{"formula": "Ta2Co3Al", "sg": "P63/mmc", "xc": "DFT (r2SCAN)", "transport spin polarization (negative if minority spins dominate) [%]": 11, "ħω_p (minimum over directions) [eV]": 2.59, "highest Drude plasma frequency along any direction [eV]": 2.96, "product of bulk resistivity and electron mean free path [10⁻¹⁶ Ω m²]": 15.5, "ρ × λ (best axis) [10⁻¹⁶ Ω m²]": 14.2, "ρ0λ along the worst transport axis [10⁻¹⁶ Ω m²]": 19.0}
{"formula": "B2 RhAl", "sg": "Pm-3m", "xc": "DFT (r2SCAN)", "transport spin polarization (negative if minority spins dominate) [%]": 0.00, "ħω_p (minimum over directions) [eV]": 5.06, "highest Drude plasma frequency along any direction [eV]": 5.06, "product of bulk resistivity and electron mean free path [10⁻¹⁶ Ω m²]": 17.3, "ρ × λ (best axis) [10⁻¹⁶ Ω m²]": 17.3, "ρ0λ along the worst transport axis [10⁻¹⁶ Ω m²]": 17.3}
{"formula": "WIr2", "sg": "Pnma", "xc": "DFT (r2SCAN)", "transport spin polarization (negative if minority spins dominate) [%]": 0.00, "ħω_p (minimum over directions) [eV]": 2.60, "highest Drude plasma frequency along any direction [eV]": 3.27, "product of bulk resistivity and electron mean free path [10⁻¹⁶ Ω m²]": 30.5, "ρ × λ (best axis) [10⁻¹⁶ Ω m²]": 23.4, "ρ0λ along the worst transport axis [10⁻¹⁶ Ω m²]": 37.4}
{"formula": "Co4AlGe3", "sg": "R3", "xc": "DFT (r2SCAN)", "transport spin polarization (negative if minority spins dominate) [%]": 100, "ħω_p (minimum over directions) [eV]": 2.60, "highest Drude plasma frequency along any direction [eV]": 2.87, "product of bulk resistivity and electron mean free path [10⁻¹⁶ Ω m²]": 31.0, "ρ × λ (best axis) [10⁻¹⁶ Ω m²]": 25.8, "ρ0λ along the worst transport axis [10⁻¹⁶ Ω m²]": 34.4}